1. bare (111)-oriented iridium surface, ordered monolayer of the alkyne C6H10 (R-C≡CH → RCC* + ½ H2, R = butyl), grafting density 3.93 molecules/nm², 1 per simulation cell: rev-vdW-DF2 (remark: not checked against measurements) bare-surface work function Φ0 5.78 eV
2. bare (111)-oriented aluminum surface, ordered monolayer of the carboxylic acid C11H5F17O2 (R-COOH → RCOO* + ½ H2, R = 1H,1H,2H,2H-perfluorodecyl), grafting density 2.9 molecules/nm², 1 per simulation cell: r²SCAN+rVV10 on rev-vdW-DF2 geometries (remark: not checked against measurements) bare-surface work function Φ0 4.13 eV